Q: What does r2SCAN give for Mn3Pd4Ge [I4/mmm]?
A: The nearest-neighbour bond length d(Mn–Pd) is 2.69 Å and the nearest-neighbour bond length d(Pd–Ge) is 2.69 Å.

Q: What does r2SCAN+U shifted to the HSE06 gap give for monoclinic CeAc(BO₃)₂ [C2/c]?
A: The index of refraction at 589 nm along a principal axis tilted 34° from a is 1.72, the n(589 nm) at 54° from c is 1.78 and the nb(589 nm) is 1.79.

Q: What does r2SCAN give for monoclinic Sr₂BiCuO₆ (strontium bismuth copper oxide) [C2/m]?
A: The number of 2p electrons per oxygen atom in filled states is 5.1 and the centre of gravity of the occupied O 2p states with respect to the top of the valence band is -2.10 eV.

Task: estimate the r2SCAN+rVV10 result for monoclinic RbLa₂Cl₆ (rubidium lanthanum chloride) [C2/c].
Answer: mean Bader basin volume V_Bader of Rb 28.3 Å3, mean Bader basin volume V_Bader of La 21.4 Å3 and mean Bader basin volume V_Bader of Cl 30.4 Å3

Q: What does r2SCAN give for DyNiIn2 [Cmcm]?
A: The Re(ε) at 633 nm is -0.37 and the imaginary part of the dielectric constant at a wavelength of 633 nm is 19.

Task: estimate the r2SCAN+rVV10 result for monoclinic CsNaOsCl₆ (cesium sodium osmium chloride) [C2].
Answer: electron effective mass 33.00 m_e

Q: What does r2SCAN give for Ag2Zn3 [Immm]?
A: The density of states at the Fermi level is 0.27 per eV per atom.

Q: What does HSE06 give for monoclinic BaCe₂Si₂S₈ [Cc]?
A: The calculated minimum direct band gap is 3.80 eV.